LAK on r²SCAN geometries gives a Zn atom (neighbours O at 1.97, 1.98, 1.99 and 2.01 Å; nearest metal Ga at 2.83 Å; 5.25 Å from the defect) at an O vacancy holding one H (charge 0; as H on metal; the missing O was bonded to 4 Zn; nearest metals Zn at 1.5 Å, Zn at 2.3 Å, Zn at 2.9 Å, Zn at 3.1 Å and Zn at 3.2 Å) in amorphous In-Ga-Zn-O (In:Ga:Zn = 1:1:4) (remark: not checked against measurements; a learned potential made the glass; it may ionize in a larger cell; the isotropic part lacks core polarization; this form is never the stable one in HSE06) a ⁶⁷Zn isotropic hyperfine parameter A_iso of 25.7 MHz, a ⁶⁷Zn hyperfine principal value (smallest in magnitude) of 25.1 MHz, a zinc-67 principal hyperfine parameter A of intermediate magnitude of 25.2 MHz and a largest-magnitude principal value of the ⁶⁷Zn hyperfine tensor of 27.0 MHz.
LAK on r²SCAN geometries predicts that a Zn atom (neighbours O at 2.01, 2.07 and 2.11 Å; H at 1.70 Å; nearest metal Zn at 2.61 Å; 1.7 Å from the defect) at an O vacancy holding one H (charge 0; as H on metal; the missing O was bonded to 4 Zn; nearest metals Zn at 1.7 Å, Zn at 2.1 Å, Zn at 2.2 Å, Zn at 2.7 Å and Ga at 3.2 Å) in a-Ga-Zn-O (cation ratio Ga:Zn = 1:5) (remark: not checked against measurements; a learned potential made the glass; it may ionize in a larger cell; the isotropic part lacks core polarization; this form is never the stable one in HSE06) has a ⁶⁷Zn isotropic hyperfine parameter A_iso of 101 MHz, a ⁶⁷Zn hyperfine principal value (smallest in magnitude) of 94.0 MHz, a zinc-67 principal hyperfine parameter A of intermediate magnitude of 96.0 MHz and a largest-magnitude principal value of the ⁶⁷Zn hyperfine tensor of 113 MHz.
LAK on r²SCAN geometries gives a Zn atom (neighbours O at 1.95, 1.97, 1.97 and 1.98 Å; nearest metal Zn at 2.85 Å; 3.56 Å from the defect) at interstitial H (charge 0; as H on metal; nearest metals Zn at 1.7 Å, Zn at 1.9 Å, Ga at 2.9 Å, Zn at 3.6 Å and Ga at 3.7 Å) in a-Ga-Zn-O (cation ratio Ga:Zn = 1:2) (remark: a learned potential made the glass; the structure isn't a minimum in HSE06; the isotropic part lacks core polarization; this form is never the stable one in HSE06) a ⁶⁷Zn isotropic hyperfine parameter A_iso of -4.8 MHz, a ⁶⁷Zn hyperfine principal value (smallest in magnitude) of -4.4 MHz, a zinc-67 principal hyperfine parameter A of intermediate magnitude of -4.5 MHz and a largest-magnitude principal value of the ⁶⁷Zn hyperfine tensor of -5.6 MHz.
DFT (r2SCAN) gives a Zn atom (neighbours O at 1.98, 2.00, 2.01, 2.08 and 2.47 Å; H at 1.70 Å; nearest metal Zn at 2.89 Å; 1.7 Å from the defect) at interstitial H (charge 0; as H on metal; nearest metals Zn at 1.7 Å, In at 2.1 Å, In at 2.4 Å, In at 3.0 Å and In at 3.3 Å) in a-In-Zn-O (cation ratio In:Zn = 1:1) (remark: a learned potential made the glass; the structure isn't a minimum in HSE06; the isotropic part lacks core polarization; this form is never the stable one in HSE06) a ⁶⁷Zn isotropic hyperfine parameter A_iso of -65.1 MHz, a ⁶⁷Zn hyperfine principal value (smallest in magnitude) of -50.5 MHz, a zinc-67 principal hyperfine parameter A of intermediate magnitude of -57.7 MHz and a largest-magnitude principal value of the ⁶⁷Zn hyperfine tensor of -87.0 MHz.
HSE06 on r²SCAN geometries predicts that a Zn atom (neighbours O at 1.88, 1.99, 2.10, 2.12 and 2.39 Å; H at 1.77 Å; nearest metal Ga at 2.70 Å; 1.77 Å from the defect) at an O vacancy holding two H (charge +1; as two H on metals; the missing O was bonded to 3 Ga and 1 Zn; nearest metals Ga at 1.8 Å, Ga at 2.0 Å, Ga at 2.4 Å, Zn at 2.5 Å and Ga at 3.5 Å) in amorphous In-Ga-Zn-O (In:Ga:Zn = 1:4:1) (remark: a learned potential made the glass; the structure isn't a minimum in HSE06; the isotropic part lacks core polarization; this form is never the stable one in HSE06) has a ⁶⁷Zn isotropic hyperfine parameter A_iso of -26.9 MHz, a ⁶⁷Zn hyperfine principal value (smallest in magnitude) of -5.5 MHz, a zinc-67 principal hyperfine parameter A of intermediate magnitude of -28.6 MHz and a largest-magnitude principal value of the ⁶⁷Zn hyperfine tensor of -46.6 MHz.
DFT (r2SCAN) gives a Zn atom (neighbours O at 1.90, 1.99, 2.02 and 2.31 Å; nearest metal Zn at 2.87 Å; 2.35 Å from the defect) at interstitial H (charge 0; as H on metal; nearest metals Zn at 1.7 Å, In at 2.2 Å, Zn at 2.4 Å, Zn at 2.6 Å and Zn at 3.2 Å) in amorphous In-Ga-Zn-O (In:Ga:Zn = 1:1:2) (remark: a learned potential made the glass; the structure isn't a minimum in HSE06; the isotropic part lacks core polarization; this form is never the stable one in HSE06) a ⁶⁷Zn isotropic hyperfine parameter A_iso of -8.1 MHz, a ⁶⁷Zn hyperfine principal value (smallest in magnitude) of -6.9 MHz, a zinc-67 principal hyperfine parameter A of intermediate magnitude of -8.2 MHz and a largest-magnitude principal value of the ⁶⁷Zn hyperfine tensor of -9.3 MHz.
LAK on r²SCAN geometries predicts that a Zn atom (neighbours O at 1.98, 2.00, 2.01 and 2.09 Å; H at 1.81 Å; nearest metal Zn at 2.78 Å; 1.81 Å from the defect) at interstitial H (charge 0; as H on metal; nearest metals Zn at 1.8 Å, Zn at 1.9 Å, In at 2.5 Å, Ga at 2.8 Å and Zn at 3.4 Å) in a-InGaZnO4 model prepared by cooling at 3 K/ps (remark: a learned potential made the glass; the structure isn't a minimum in HSE06; the isotropic part lacks core polarization; this form is never the stable one in HSE06) has a ⁶⁷Zn isotropic hyperfine parameter A_iso of -38.0 MHz, a ⁶⁷Zn hyperfine principal value (smallest in magnitude) of -22.3 MHz, a zinc-67 principal hyperfine parameter A of intermediate magnitude of -36.9 MHz and a largest-magnitude principal value of the ⁶⁷Zn hyperfine tensor of -54.7 MHz.
DFT (r2SCAN) predicts that a Zn atom (neighbours O at 1.96, 2.01 and 2.06 Å; nearest metal Zn at 2.63 Å; 1.77 Å from the defect) with the most spin in its sphere at an O vacancy (charge +1; the missing O was bonded to 3 Zn; nearest metals Zn at 1.7 Å, Zn at 1.8 Å, Zn at 2.1 Å, Zn at 2.9 Å and Zn at 3.2 Å) in amorphous In-Zn oxide (In:Zn = 1:2) (remark: not checked against measurements; a learned potential made the glass; it may ionize in a larger cell; the isotropic part lacks core polarization; this form is never the stable one in HSE06) has a ⁶⁷Zn isotropic hyperfine parameter A_iso of 285 MHz, a ⁶⁷Zn hyperfine principal value (smallest in magnitude) of 274 MHz, a zinc-67 principal hyperfine parameter A of intermediate magnitude of 278 MHz and a largest-magnitude principal value of the ⁶⁷Zn hyperfine tensor of 304 MHz.
DFT (r2SCAN) gives a Zn atom (neighbours O at 1.92, 1.96, 1.98 and 2.01 Å; nearest metal Zn at 2.92 Å; 4.99 Å from the defect) at an O vacancy (charge +1; the missing O was bonded to 2 Ga and 1 Zn; nearest metals Ga at 1.9 Å, Ga at 1.9 Å, Ga at 3.5 Å, Ga at 3.6 Å and Zn at 3.6 Å) in a-Ga-Zn-O (cation ratio Ga:Zn = 1:1) (remark: not checked against measurements; a learned potential made the glass; the structure isn't a minimum in HSE06; the isotropic part lacks core polarization; this form is never the stable one in HSE06) a ⁶⁷Zn isotropic hyperfine parameter A_iso of 6.7 MHz, a ⁶⁷Zn hyperfine principal value (smallest in magnitude) of 5.1 MHz, a zinc-67 principal hyperfine parameter A of intermediate magnitude of 5.8 MHz and a largest-magnitude principal value of the ⁶⁷Zn hyperfine tensor of 9.0 MHz.
HSE06 on r²SCAN geometries gives a Zn atom (neighbours O at 1.85, 1.90 and 1.99 Å; nearest metal Zn at 2.95 Å; 2.43 Å from the defect) at an O vacancy (charge +1; the missing O was bonded to 1 In, 1 Ga and 1 Zn; nearest metals In at 2.1 Å, Ga at 2.2 Å, Zn at 2.4 Å, Zn at 3.2 Å and Ga at 3.2 Å) in amorphous In-Ga-Zn-O (In:Ga:Zn = 1:3:6) (remark: not checked against measurements; a learned potential made the glass; it may ionize in a larger cell; the isotropic part lacks core polarization; this form is never the stable one in HSE06) a ⁶⁷Zn isotropic hyperfine parameter A_iso of 12.9 MHz, a ⁶⁷Zn hyperfine principal value (smallest in magnitude) of 10.4 MHz, a zinc-67 principal hyperfine parameter A of intermediate magnitude of 11.8 MHz and a largest-magnitude principal value of the ⁶⁷Zn hyperfine tensor of 16.7 MHz.
DFT (r2SCAN) gives a Zn atom (neighbours O at 1.89, 1.94 and 1.99 Å; H at 1.68 Å; nearest metal Ga at 3.16 Å; 1.68 Å from the defect) at an O vacancy holding one H (charge 0; as H on metal; the missing O was bonded to 2 Ga and 1 Zn; nearest metals Ga at 1.6 Å, Ga at 1.9 Å, Zn at 2.2 Å, Ga at 3.2 Å and Ga at 3.3 Å) in amorphous In-Ga-Zn oxide (In:Ga:Zn = 1:3:2) (remark: not checked against measurements; a learned potential made the glass; the isotropic part lacks core polarization; this form is never the stable one in HSE06) a ⁶⁷Zn isotropic hyperfine parameter A_iso of 76.9 MHz, a ⁶⁷Zn hyperfine principal value (smallest in magnitude) of 69.6 MHz, a zinc-67 principal hyperfine parameter A of intermediate magnitude of 71.5 MHz and a largest-magnitude principal value of the ⁶⁷Zn hyperfine tensor of 89.5 MHz.
HSE06 on r²SCAN geometries predicts that a Zn atom (neighbours O at 2.00, 2.00, 2.02 and 2.06 Å; H at 1.84 Å; nearest metal Zn at 2.85 Å; 1.84 Å from the defect) at interstitial H (charge 0; as H on metal; nearest metals Zn at 1.7 Å, Zn at 1.8 Å, Zn at 2.8 Å, Zn at 2.9 Å and In at 2.9 Å) in a-In-Zn-O (cation ratio In:Zn = 1:3) (remark: a learned potential made the glass; the structure isn't a minimum in HSE06; the isotropic part lacks core polarization; this form is never the stable one in HSE06) has a ⁶⁷Zn isotropic hyperfine parameter A_iso of -24.6 MHz, a ⁶⁷Zn hyperfine principal value (smallest in magnitude) of -13.1 MHz, a zinc-67 principal hyperfine parameter A of intermediate magnitude of -27.9 MHz and a largest-magnitude principal value of the ⁶⁷Zn hyperfine tensor of -32.7 MHz.